DFT results

Crystal & Symmetry & Case & Functional & Remark & Result \\
\hline
gas-phase protolysis Pt(CH3)(cod)(OH) + H2O → Pt(cod)(OH)2 + CH4 & - & cod: 1,5-cyclooctadiene & PBE0-D3(BJ)//ωB97X-D3(BJ) & the same calculation in ωB97M-V missed its lab check on transition metals' reaction enthalpies & ΔH$_{rxn}$ at 298 K -8.4 kJ mol⁻¹ \\
gaseous LaEt3 & - & name: triethyllanthanum & ωB97M-V//ωB97X-D3(BJ) & - & contribution of lanthanum 6s atomic orbitals to the molecular orbital holding the excess electron in the relaxed anion 44 %; contribution of lanthanum 5d atomic orbitals to the molecular orbital holding the excess electron in the relaxed anion 27 %; added-electron orbital character not attributable to occupied free-atom shells (geometry-optimized anion) 25 %; RMS radius of the excess-electron orbital in the relaxed anion 3.1 Å \\
non-crystalline In–Ga–Zn oxide with [In]:[Ga]:[Zn] = 1:4:1 & - & Ga atom (bonded to 5 O; 3.08 Å from the defect) at interstitial H (charge -1; as H on metal; nearest metals Ga at 1.6 Å, Zn at 2.7 Å, Ga at 3.1 Å, Ga at 3.2 Å and Zn at 3.3 Å) & HSE06 on r2SCAN geometries & such values missed their lab check; a learned potential made the glass; usually not the lowest form at this charge & C_Q(⁷¹Ga) -16.0 MHz \\
the gas-phase dissociative electron attachment e⁻ + La(NMe2)2(OH) → La(NMe2)2⁻ + OH & - & - & PBE0-D3(BJ)//ωB97X-D3(BJ) & not checked against measurements & minimum energy thermochemically required for the reaction at 0 K 4.47 eV \\
Ir adatom on Zn(0001) & - & - & transition-state theory on PBEsol & the same calculation in r2SCAN+rVV10 missed its lab check on barriers; the adatom is metastable, as it's lower once it enters or rearranges the surface; the adatom is partly embedded, or the surface buckles under it; the prefactor is assumed, and may be tenfold off & single-path hopping rate in the most favorable direction at 25 °C 31 s⁻¹; single-path hopping rate in the most favorable direction at 100 °C 7200 s⁻¹; single-path hopping rate in the most favorable direction at 250 °C 3.9e+06 s⁻¹; single-path hopping rate in the most favorable direction at 400 °C 1.4e+08 s⁻¹ \\
reactant complex of the gas-phase ligand exchange MoO2(acac)2 + Al(CH3)2Cl → MoO2(acac)Cl + Al(acac)(CH3)2 & - & singlet; acac: acetylacetonate & ωB97X-V & - & r(O–Al) for the extra bond linking the two reactants 1.92 Å; Mayer bond order of the additional O–Al bond between the two reactants 0.51; Hirshfeld fragment charge (first reactant) 0.34 e \\
copper (Cu) & Fm$\bar{3}$m, No. 225 & free-standing 1.07 nm thick (100) film, 6 atomic layers, with 7.8 Cl atoms/nm² adsorbed in an ordered layer on the top face, 300 K, current along [011] & PBEsol on rescaled r2SCAN geometries & not checked against measurements & width-normalized ballistic conductance at ΔE$_F$ = -0.2 eV 11.9 G₀/nm; width-normalized ballistic conductance at ΔE$_F$ = -0.1 eV 10.9 G₀/nm; width-normalized ballistic conductance at ΔE$_F$ = +0.1 eV 10.3 G₀/nm; width-normalized ballistic conductance at ΔE$_F$ = +0.2 eV 12.6 G₀/nm \\
quartz (silica) & P3$_2$21, No. 154 & substitutional magnesium on the silicon site next to substitutional fluorine on the oxygen site, net spin 1 μB at charge 0 and 0 μB at charge -1 & hybrid DFT (HSE06) & - & mass-weighted structural difference ΔQ = (Σ m$_i$ ΔR_i²)^½ between charge states 0 and -1 4.33 amu^½ Å; ΔR$_{max}$ between charge states 0 and -1 0.44 Å \\
amorphous Ga-Zn-O with Ga:Zn = 2:1 & - & O atom (bonded to 1 Ga and 2 Zn; 2.58 Å from the defect) at an O vacancy holding two H (charge 0; as two H on metals; the missing O was bonded to 3 Ga; nearest metals Ga at 1.8 Å, Ga at 2.1 Å, Ga at 2.2 Å, Zn at 3.4 Å and Ga at 3.5 Å) & DFT (r2SCAN) & not checked against measurements; a learned potential made the glass; with the core hole its sign may differ & O 1s binding energy shift in the initial-state approximation, relative to the O mean in the pristine film -0.42 eV; initial-state ΔBE(O 1s) vs. the same atom without the defect 0.00 eV \\
nickel disilicide (NiSi$_2$) & Fm$\bar{3}$m, No. 225 & fluorine hopping between interstitial positions & PBEsol + harmonic transition-state theory on rescaled r2SCAN geometries and vibrations & not checked against measurements; most of the impurity would be trapped at vacancies, so a measured diffusivity would be lower & log10 diffusivity (m²/s, T = 100 °C) -21.3; log10 diffusivity (m²/s, T = 400 °C) -14.6; log10 diffusivity (m²/s, T = 800 °C) -11.5; apparent activation energy of the diffusion coefficient at 400 °C 1.12 eV; log₁₀ of the diffusivity prefactor in m²/s at 400 °C -6.2 \\
amorphous In-Ga-Zn oxide (In:Ga:Zn = 2:1:1) & - & In atom (bonded to 6 O at 2.05 to 2.53 Å), defect-free, quenched sample 8 & HSE06 on r2SCAN geometries & such values missed their lab check, which had only other elements; a learned potential made the glass & ¹¹⁵In NQCC (C_Q) 378 MHz \\
β-Ga2O3 & C2/m & Ca on Ga's site next to N on O's site, charge +3, at a 6-fold site of Ga and a 3-fold site of O, C1 symmetry, atom: the defect's N, with 2 O as neighbours & DFT (r2SCAN) & - & Einstein frequency along the stiffest axis (all other atoms fixed) 861 cm^-1; single-atom vibrational frequency along the axis of intermediate stiffness with all other atoms frozen 753 cm^-1; lowest principal Einstein frequency of the atom with the rest of the lattice held fixed 361 cm^-1 \\
H interstitial in 3:1:2 (In:Mg:Zn) amorphous In-Mg-Zn oxide & - & mean over sites & DFT (r2SCAN) & a learned potential made the glass; not checked against measurements; leaves out levels buried in the valence band, so may be too shallow; some of its traps are shallow in r2SCAN, and may ionise in a larger cell & occupied Kohn–Sham defect level relative to the CBM, q = -1, hydroxyl beside two trapped electrons -0.25 eV \\
C-type yttrium oxide & - & substitutional iron on the yttrium site, charge +1, spin 2, on the Y site with 6 O at a mean 2.28 Å, about Ci symmetry, nucleus: Y with 6 O at 2.22 to 2.39 Å, 3.43 Å from the atom with the most spin, mean of 2 alike & hybrid DFT (HSE06) & hardly checked against measurements for such a metal; the isotropic part lacks core polarization & ⁸⁹Y isotropic hyperfine coupling constant -1.69 MHz; A$_{dip}$(⁸⁹Y) (A∥ = A$_{iso}$ + 2A_dip) -0.26 MHz \\
MoSSe bilayer halfway between AbA BcB and AbA CaC stacking, lower layer S-Mo-Se and upper layer Se-Mo-S from the bottom & - & at +4% biaxial strain, sites lettered from the bottom, anions in capitals & rev-vdW-DF2 & not checked against measurements; sensitive to the choice of valence shells & total energy minus that of the AbA BcB stacking sequence 18.50 meV per unit cell; interlayer spacing d (between the facing atomic planes) 3.257 Å \\
aqueous cleavage of the Si-N bond of the silicon-rich nitride cluster model Si(SiH$_3$)$_2$(NH$_2$)-NHSiH$_3$ by H$_3$PO$_4$ & - & 3 further explicit waters, etchant at 1 mol/L, associative path & r2SCAN-D4/SMD//B3LYP-D4 & this method missed its lab check; rough, as its top isn't a saddle; ωB97M-V's Si-N barriers are far below those from measured etch rates & ΔG‡ at 25 °C (maximum rise in G from the reactants or any prior minimum) 21.2 kJ mol⁻¹; log10 of the per-bond transition state theory rate in s⁻¹ at 25 °C in 1 M etchant 9.1 \\
non-crystalline In–Ga–Zn oxide with [In]:[Ga]:[Zn] = 1:3:6 & - & Ga atom (bonded to 4 O at 1.80 to 1.87 Å), defect-free, quenched sample 6 & DFT (r2SCAN) & such values missed their lab check; a learned potential made the glass & C_Q(⁷¹Ga) 18.9 MHz; quadrupolar asymmetry parameter η$_Q$ 0.56 \\
amorphous Ga-Zn oxide (Ga:Zn = 1:1) & - & Zn atom (neighbours O at 1.92, 2.11 and 2.14 Å; H at 1.57 Å; nearest metal Ga at 2.85 Å; 1.57 Å from the defect) at an O vacancy holding one H (charge -1; as H on metal; the missing O was bonded to 1 Ga and 2 Zn; nearest metals Zn at 1.5 Å, Zn at 2.1 Å, Ga at 2.7 Å, Ga at 2.9 Å and Ga at 3.4 Å) & LAK on r2SCAN geometries & such values missed their lab check; a learned potential made the glass; metals trap two of the electrons & ⁶⁷Zn quadrupolar coupling constant C_Q -31.9 MHz; quadrupolar asymmetry parameter η$_Q$ 0.67 \\
F-covered monoclinic HfO$_2$($\bar{1}$11), 18.3 F atoms/nm² & - & reaction Hf(PMe3)* + 4 F* → Hf vacancy + HfF4(PMe3)(g) at a top Hf atom (originally bonded to 6 F; already out on the surface, 6.3 Å from its lattice site), in a rebuilt form of the surface, 1.31 nm² cell & rev-vdW-DF2//r2SCAN+rVV10 & not checked against measurements; a state may be metastable; the surface has many rebuilt forms, and lower ones may exist; the surface is metastable, as it has a lower form & E$_{des}$(etch product) 2.64 eV \\
Si dangling bond with two Si and one O back bonds near the Si(001)/HfO$_2$ interface & - & 0.4 Å into the Si from interface 1, the upper (001) face of Si against HfO2, total charge 0, reaction: Si• + H2 → Si-H + H & DFT (r2SCAN) & one path at one site in one model; the same calculation in HSE06 missed its lab check & reaction energy from isolated reactants to isolated products 1.04 eV \\
H/W(110) at a coverage of 10.6 atoms/nm² & - & recoil ejection of WH from the surface, kick along the outward normal to the group WH as a whole with ligands that it shared with its neighbours, which has 10 W-W, 2 W-H and 2 H-W bonds to the surface and whose W lies 1.06 Å below the highest atom, 0.85 nm² cell at 0 K & r2SCAN+rVV10 on r2SCAN geometries & the same calculation in r2SCAN missed its lab check on differences between elements' cohesive energies & frozen-geometry removal energy E$_{rem}$ of neutral WH 11.11 eV \\
reaction Ru(cyclo[CCHCHCHCHCH])(chd)* → Ru(chd)* + cyclo[CCHCHCHCHCH]* on Ru(0001) precovered with 7.5 CO per nm² & - & 1.59 nm² cell, chd: 1,3-cyclohexadiene & harmonic transition-state theory on rev-vdW-DF2 & this method missed its lab check on clean surfaces' barriers; an adsorbate's ring lies on the surface, and has nearly left its metal & log10 of the forward rate coefficient in s⁻¹ at 200 °C 6.8; log10 of the forward rate coefficient in s⁻¹ at 300 °C 7.8; log10 of the forward rate coefficient in s⁻¹ at 400 °C 8.6 \\
the reaction MoO(C6H6)* → MoO* + C6H6* on Mo(321) & - & - & harmonic transition-state theory on optB88-vdW//rev-vdW-DF2 & the same calculation in rev-vdW-DF2 missed its lab check on barriers; an adsorbate's ring lies on the surface, and has nearly left its metal; no saddle was found on the path & log10 of the forward rate coefficient in s⁻¹ at 200 °C 9.6; log10 of the forward rate coefficient in s⁻¹ at 300 °C 10.4; log10 of the forward rate coefficient in s⁻¹ at 400 °C 11.0 \\
multilayer MoSe$_2$ (layers: 5, stacking: AbA BcB AbA CaC AbA) & - & sites lettered from the bottom, anions in capitals & HSE06 on r2SCAN+rVV10 geometries & not checked against measurements & mean electrostatic potential at the atomic positions in layer 2 referenced to that in layer 1 (bottom layer counted first) -36.9 mV; mean electrostatic potential at the atomic positions in layer 3 referenced to that in layer 2 (bottom layer counted first) 46.5 mV; mean electrostatic potential at the atomic positions in layer 4 referenced to that in layer 3 (bottom layer counted first) 46.5 mV; mean electrostatic potential at the atomic positions in layer 5 referenced to that in layer 4 (bottom layer counted first) -53.1 mV \\
RhCl$_2$* → RhCl* + Cl* on Al/Rh-terminated RhAl(110) with 7.9 preadsorbed CH per nm² & - & 1.01 nm² cell & rev-vdW-DF2 & this method missed its lab check on clean surfaces' barriers; the surface itself rearranges; the barrier may be too high, as the path starts above the reactants' lowest state; the saddle has no imaginary mode on a rigid slab; the layer rearranges into a higher form than its reference, and a lower one may exist; the search may have missed a lower arrangement of the layer; the barrier may be too low, as DFT didn't follow the whole path & energy barrier for the surface reaction from the adsorbed initial state 1.46 eV; activation energy of the reverse reaction from the separately adsorbed products 1.12 eV \\
amorphous In-Zn-O with In:Zn = 1:2 & - & O atom (bonded to 1 In and 3 Zn at 1.96 to 2.09 Å), defect-free, quenched sample 7 & HSE06 on r2SCAN geometries & such values missed their lab check; a learned potential made the glass & ¹⁷O quadrupolar coupling constant C_Q -1.78 MHz \\
amorphous Si$_2$N$_2$O surface with 1.7 nm⁻² NH$_2$, 3.4 nm⁻² OH and 3.4 nm⁻² NH & - & recoil ejection of Si(NH2) from the surface, kick along the outward normal to the group Si(NH2) as a whole, which has 2 Si-O and 1 Si-N bonds to the surface and whose Si lies 2.33 Å below the highest atom, 1.18 nm² cell at 0 K & r2SCAN molecular dynamics & not checked against measurements; a weaker kick sends it skimming sideways, and might free it in the end; a learned potential made the glass; the threshold for a recoil of one of its atoms alone could be quite different & min. recoil energy required for ejection 21.0 eV; threshold recoil energy normalized to the frozen-atom removal energy 1.46 \\
alpha-alumina & - & substitutional zirconium on the aluminum site next to substitutional carbon on the aluminum site, charge -1, spin 1/2, about C1 symmetry, nucleus: C with 1 O at 1.28 Å and 1 Zr at 2.24 Å, part of the defect and with the most spin & PBEsol on HSE06 geometries & this charge is never the stable one & ¹³C isotropic hyperfine parameter a$_{iso}$ 177 MHz; dipolar ¹³C hyperfine coupling constant T (A∥ = a$_{iso}$ + 2T) 70.8 MHz; ∫(ρ↑ − ρ↓) dV over the atom's Voronoi cell 0.638 electrons \\
non-crystalline In–Ga–Zn oxide with [In]:[Ga]:[Zn] = 1:3:2 & - & O atom (bonded to 3 Ga and 1 Zn; 3.87 Å from the defect) at interstitial H (charge +1; as a hydroxyl; nearest metals Zn at 2.2 Å, Zn at 2.4 Å, In at 2.6 Å, Zn at 2.6 Å and Ga at 2.9 Å) & DFT (r2SCAN) & not checked against measurements; a learned potential made the glass; without the cell's charged background, about 0.2 eV higher per unit of positive charge; with the core hole its sign may differ & O 1s binding energy shift in the initial-state approximation, relative to the O mean in the pristine film -0.02 eV; initial-state ΔBE(O 1s) vs. the same atom without the defect 0.04 eV \\
silicon carbide (SiC) & P6$_3$mc, No. 186 & Mg on Si's site at the C core of the basal 90° Shockley partial, 4H polytype, Burgers vector 1/3⟨1-100⟩, line along ⟨11-20⟩, glide plane (0001), core structure: glide set, with the double-period reconstruction, one defect per 12.3 Å of line & DFT (r2SCAN) & - & nearest-neighbor distance of Mg in bulk, q = -2 2.08 Å; Löwdin partial charge of Mg in the bulk for the -2 charge state 1.58 e \\
OSG network (SiCOH) of composition Si$_{22}$C$_{22}$O$_{33}$H$_{66}$ with as many CH3 groups as silicon atoms & - & reaction Si-CH3 + HBr → Si-Br + CH4 of one molecule with one Si-CH3 bond, at one 1.85 Å bond picked for a low transition state, with the attacked Si bonded to 2 O and 2 C, and the leaving C to 3 H and 1 Si at angles of 111°, 111° and 113° to the bond, in the product & r2SCAN+rVV10 & the glass is a bond-switching model & net atomic charge on the attacked Si (Bader) 3.01 e; net atomic charge of the molecule's Br from Bader analysis -0.71 e \\
an extra N atom in amorphous Ru37Ta37N26 & - & in one cell, at the most stable site, with nearby atoms Ta 1.97, Ta 2.02, Ta 2.04, Ru 2.24, Ru 2.27 Å away, without zero-point energy & RPBE on rescaled r2SCAN geometries & not checked against measurements; a learned potential made the glass & solution energy E$_{sol}$ at the lowest-energy site (per atom, referenced to N$_2$ gas) -0.55 eV \\